DFT results

## Sr2GaBr (space group P21/m)
r²SCAN+rVV10 results
plasma frequency: 0.48 eV
RMS Fermi velocity: 1.59 ×10⁵ m/s
ρ_0λ product: 381 ×10⁻¹⁶ Ω m²
minimum plasma frequency: 0.38 eV
ω_p,max: 0.55 eV
product of resistivity and electron mean free path along the most favourable axis: 321 ×10⁻¹⁶ Ω m²